Computed values

According to RPBE ΔSCF on r²SCAN+rVV10 geometries, a surface Mo atom (bonded to 10 Mo, and to Cl of the adsorbate; 0.1 Å above the adsorbate-free surface's top heavy atom; one of 5 alike) beside the adsorbed product of the step TaCl5 → TaCl4* + Cl* on clean (110) surface of molybdenum (θ = 0.89 nm⁻²) (remark: its lab check passed, but had no case like this; the product may have lower forms) has a core-level Mo 3d5/2 binding energy (from the Fermi level, calibrated to one measured line) of 227.71 eV and a core-level Mo 3d5/2 binding-energy shift (relative to the substrate's own line) of -0.19 eV.